Simulation summary

aluminum(III) oxide, knocked-on oxygen atom, corundum, PKA CN = 4 (Al), N = 190 atoms, T = 0 K, impulse ~3° off [-1010] and 48° off a PKA→ligand vector, impact parameter b = 0.1 Å for the O atom 2.5 Å ahead, one MD run with E_PKA = 22.6 eV by r2SCAN molecular dynamics => potential energy over the perfect crystal's (at 313.73 fs) 13.62 eV
trisilicon tetranitride, knocked-on nitrogen atom, β-Si3N4 structure, single trajectory of a PKA given 17.2 eV, initially on a threefold axis and coordinated by 3 Si, 182-atom supercell, T = 0 K, recoil direction [-0.01 0.26 -0.26 -1], 64° from the direction to a bonded neighbor, impact parameter 1.5 Å with the N atom 2.4 Å ahead by HSE06 on r2SCAN geometries (remark: not checked against measurements) => potential energy over the perfect crystal's (at the trajectory's highest frame) 14.22 eV
hafnium(IV) oxide, knocked-on hafnium atom, monoclinic baddeleyite structure, axes a < b < c, β = 99°, bonded to 7 O, 192-atom cell at 0 K, kicked about 3° off [100], 33° from pointing at a bonded neighbour, on a line that passes 1.1 Å from the O atom 1.7 Å ahead, one trajectory after a recoil of 14.3 eV by PBEsol on r2SCAN geometries (remark: not checked against measurements; may be off, as a trajectory didn't conserve energy well) => potential energy over the perfect crystal's (at the trajectory's highest frame) 10.45 eV
Si (space group Fd-3m), recoiling Si atom, bonded to 4 Si, 144-atom cell at 0 K, kicked along [-1 0.03 0.54], 40° from pointing at a bonded neighbour, on a line that passes 1.1 Å from the Si atom 3.7 Å ahead, one trajectory after a recoil of 24.8 eV by HSE06 on r2SCAN geometries (remark: not checked against measurements) => potential energy over the perfect crystal's (at the trajectory's highest frame) 20.89 eV